DFT results

- FeNaF<sub>6</sub> in P4<sub>2</sub>nm: HSE06 hybrid DFT calculated energy gap 3.95 eV
- Ag<sub>2</sub>CeBr<sub>8</sub> in C2/m: r²SCAN+rVV10 calculated energy gap 0.86 eV
- USrNa<sub>2</sub>Br<sub>8</sub> in P2/m: r²SCAN+U calculated energy gap 1.66 eV
- Sn<sub>3</sub>Au<sub>2</sub>La in C2/m: r2SCAN meta-GGA calculated energy gap 0.00 eV